Computed values

Q: What does LDA give for the (110) surface of Al2SiSe [No. 122] (film thickness 8.0 Å)?
A: The ionization potential (IP) is 5.3 eV.

Task: estimate the r²SCAN result for a neutral native Ga interstitial in GaZn7Ca2 [No. 115] (supercell of 30 atoms).
Answer: maximum host-atom displacement 2.043 angstrom

Task: estimate the PBEsol result for neutral interstitial B in InTi2N [No. 160] (supercell size: 28 atoms, reference: pure elements).
Answer: defect formation energy 2.0 eV

Q: What does PBEsol give for the (010) surface of V2Se3 [No. 8] (film thickness 5.2 Å)?
A: The workfunction is 4.8 eV.

Q: What does HISS give for Al3Pt2 [No. 12]?
A: The computed energy gap is 0.0 eV.

Task: estimate the PET-OMat-S (machine-learned potential) result for Hg4CdS2Se3 [No. 119].
Answer: lowest optical phonon frequency at Γ (imaginary shown as negative) 19.75 cm^-1

Task: estimate the r²SCAN result for Sn replacing P in AlRbPH [No. 186] (1 out of 18).
Answer: net spin magnetic moment per cell 1 Bohr magnetons and largest local magnetic moment (spin contribution) 0.253 Bohr magnetons

Q: What does PBEsol give for W replacing Nb in Ru6Nb2B [No. 225] (1 out of 8) (remark: doubtful: the average over energy may be far from the value at the Fermi level itself, and can even change the other way)?
A: The D(E) averaged from about 0.4 eV below to about 0.4 eV above E_F is 0.685 states/eV per atom.

Task: estimate the LDA result for Ba2SrNSb [No. 123].
Answer: computed energy gap 0.0 eV

Task: estimate the r²SCAN result for the (10-10) surface of Al3Ru6NbTi2 [No. 164] (film thickness 7.4 Å).
Answer: average nearest-neighbour interatomic distance 2.511 angstrom, distance between the top and bottom atomic planes of the slab 6.075 angstrom and minimum atomic pair distance r_min 2.400 angstrom

Q: What does r2SCAN+SOC give for a neutral Zr-site vacancy (next to 1 C and 2 O) in Zr4CO [No. 30] (supercell size: 24 atoms, reference: pure elements) (remark: doubtful: it includes the strain energy of another functional's geometry)?
A: The defect formation energy is 3.1 eV.

Q: What does r2SCAN-L give for Zn2RuSc2 [No. 139]?
A: The D(E) averaged from about 0.4 eV below to about 0.4 eV above E_F is 0.386 states/eV per atom.